Calculated properties

At the AM05 level, a (100) thin film of Ga₃LaZn (thickness of about 9 Å, with substitution of the outermost Ga by Al) shows a computed Eg of 0.00 eV.